Compound	Space group	System	Theory	Result
Ti-Co-Cu-Al compound Ti4CoCu8Al3	P4/mmm, #123	at p = 8 GPa	r2SCAN+rVV10	N(E) within ~0.4 eV of E_F 0.536 states/eV per atom; spin polarisation near the Fermi level 3.10 %; maximum local spin moment 1.743 μB
Co-Ni-Cu-Al compound Co2Ni3Cu2Al7	Amm2, #38	(010) in-plane biaxial strain of -1%	DFT-PBEsol	N(E) within ~0.4 eV of E_F 0.385 states/eV per atom; ΔE vs. the undeformed cell 2.698 meV/atom; direction-averaged in-plane stress σ_ip (positive for tension) -3.704 GPa
BaLuFe4O7 (barium lutetium iron oxide)	I-4, #82	-	DFT-r2SCAN	N(E) within ~0.4 eV of E_F 0.342 states/eV per atom; spin polarisation near the Fermi level -100 %; maximum local spin moment 3.720 μB
Fe12Si5 (iron silicide)	R32, #155	-	LAK	N(E) within ~0.4 eV of E_F 0.461 states/eV per atom; spin polarisation near the Fermi level -50.31 %; maximum local spin moment 2.843 μB
Ba3Mn2FeO9 (barium manganese iron oxide)	P3m1, #156	(0001) in-plane biaxial strain of +1.5%	DFT-r2SCAN	N(E) within ~0.4 eV of E_F 0.479 states/eV per atom; spin polarisation near the Fermi level 30.19 %; maximum local spin moment 3.609 μB; direction-averaged in-plane stress σ_ip (positive for tension) 4.451 GPa
B2 N2 S1 Sc8 Se3	C2/m, #12	cell parameters taken from Sc8C2N2Se3S	BEEF-vdW	N(E) within ~0.4 eV of E_F 0.227 states/eV per atom
Al1 As3 Ga5 N3	P3m1, #156	(0001) in-plane biaxial strain of +2.4%	DFT (LDA)	N(E) within ~0.4 eV of E_F 0.106 states/eV per atom
C1 Ge3 Si2	P3m1, #156	at p = 2 GPa	DFT-HSE06	N(E) within ~0.4 eV of E_F 0.059 states/eV per atom